Computed values

| formula | space group | case | theory | remark | result |
|---|---|---|---|---|---|
| hexagonal SiC | P63mc | substitutional Mg on the Si site at the Si-core 90° Shockley partial in the basal plane, 4H polytype, Burgers vector 1/3⟨1-100⟩, line along ⟨11-20⟩, glide plane (0001), core structure: glide set, with the double-period reconstruction, one defect per 12.3 Å of line | r²SCAN | - | nearest-neighbour distance of Mg in the bulk, charge state -2 2.08 Å; net charge on the magnesium atom from Löwdin population analysis, for the bulk defect with total charge -2 1.58 e |
| gas-phase ligand-exchange reaction MoO2Cl2 + In(CH3)3 → MoO2(CH3)Cl + In(CH3)2Cl | - | - | PBE0-D3(BJ)//ωB97X-D3(BJ) | not checked against measurements | enthalpy change of the reaction at 298 K -43.4 kJ mol⁻¹ |
| As_Si associated with H near the HfO2/SiO2/Si0.75Ge0.25(001) interface, Si0.75Ge0.25 strained to Si | - | d = 3.1 Å into Si0.75Ge0.25, measured from interface 1 (SiO2 on the upper (001) face of Si0.75Ge0.25) | TASK | one site in one model; one charge is only metastable; the passivant doesn't stay bonded at the defect; the same calculation in HSE06 missed its lab check | trap energy E_T − E_V for the +2/+1 transition, with respect to the Si0.75Ge0.25 valence band -0.23 eV; trap energy E_T − E_V for the +2/0 transition, with respect to the Si0.75Ge0.25 valence band -0.30 eV; trap energy E_T − E_V for the +1/0 transition, with respect to the Si0.75Ge0.25 valence band -0.36 eV |
| amorphous gallium-zinc oxide (1:5 Ga:Zn) | - | O atom (of a hydroxyl; neighbours Zn at 1.98 Å (which has 4 O), Ga at 2.04 Å (5 O); H at 0.970 Å; 0.97 Å from the defect) at interstitial H (charge -1; as a hydroxyl; nearest metals Zn at 2.4 Å, Zn at 2.4 Å, Zn at 2.5 Å, Ga at 2.6 Å and Zn at 2.8 Å) | r2SCAN ΔSCF | a learned potential made the glass; metals trap two of the electrons, and in HSE06 such forms are almost never as stable as charge +1; without the cell's charged background, about 0.2 eV higher per unit of positive charge | O 1s core-level shift (CLS) from the mean O binding energy in the pristine film 1.01 eV |
| monoclinic HfO2 | P21/c | Al-Nb pair (AlHf–NbHf), charge -1, spin 1/2, about C1 symmetry, nucleus: Al with 6 O at 1.85 to 2.11 Å, part of the defect, 3.77 Å from the atom with the most spin | PBEsol on HSE06 geometries | - | e²qQ/h of ²⁷Al -3.01 MHz; net spin within the atom's Voronoi cell 0.001 electrons |
| hexagonal La2O3 | - | F-Ge pair (FO–GeLa), charge +2, on the O site with 6 La at 2.73 Å, atom: F with 5 La at 2.54 to 2.88 Å and 6 O at 2.94 to 3.22 Å, part of the defect | r²SCAN | - | QTAIM atomic charge of F in the ground state -0.85 e |
| O3 adsorbed on GaN(10-10), with one OH on each top Ga and one H on each top N | - | coverage 1.01 per nm², intact | r2SCAN+rVV10 | - | surface deformation energy 0.03 eV; ΔE_def of the adsorbate 0.01 eV; ΔE_int of the deformed adsorbate and slab -0.53 eV; ΔE_c,nl on adsorption (nonlocal dispersion term) -0.18 eV; zero-point energy change upon adsorption (ΔZPE) 0.03 eV; highest harmonic wavenumber of the adsorbate 1196 cm⁻¹ |
| proton dissociation step [Au(C2H8N2)(H2O)2]^3+ <=> [Au(C2H8N2)(OH)(H2O)]^2+ + H^+ in water | - | ligand, in any protonation state: ethylenediamine | r2SCAN-D4/SMD//B3LYP-D4 with no outer waters and a literature proton hydration energy | the same calculation in ωB97M-V/SMD missed its lab check; the method's mean absolute error on like measurements is 4.0 log units | −log₁₀ K_a (T = 25 °C) -10.7 |
| TaSi2 | P6222 | H trapped at a vacancy of Ta | PBEsol on rescaled r2SCAN geometries | not checked against measurements | log₁₀(N_vac/N_host) for a trapped H fraction of 0.5 at T = 100 °C -8.2; log₁₀(N_vac/N_host) for a trapped H fraction of 0.5 at T = 400 °C -4.9; log₁₀(N_vac/N_host) for a trapped H fraction of 0.5 at T = 800 °C -3.4 |
| fluorite CaF2 | - | Y-vacancy pair (YCa–VF), lowest-energy configuration for each charge state | HSE | not checked against measurements | trap level E_t − E_v (+1/0) 7.64 eV; d(E_T − E_V)/dp, +1/0 level 17 meV/GPa; rate of change with pressure of E_C − E_T for the (+1/0) level 59 meV/GPa |
| the reaction AlH(iPr-amd)* → Al(iPr-amd)* + H* on Co(0001) | - | iPr-amd: N,N'-diisopropylacetamidinate | r2SCAN+rVV10//rev-vdW-DF2 | this method puts whole depositions too far uphill; its magnetic state may differ from rev-vdW-DF2's | surface reaction energy ΔE, each adsorbate in its own cell -1.18 eV |
| GaP | - | Os incorporated on the Ga sublattice (OsGa), spin state with total moment 1 μB for defect charge 0 and 2 μB for defect charge -1 | HISS | the spin is unsure; such values missed their lab check | vertical emission energy for recombination of a conduction band electron with the defect in charge state 0 0.67 eV; vertical absorption energy for exciting an electron from the defect at charge -1 to the conduction band 1.06 eV; E_em for hole capture at q = -1 (vertical, if radiative) 1.48 eV; optical ionization energy (vertical) for hole detrapping from charge 0 1.87 eV |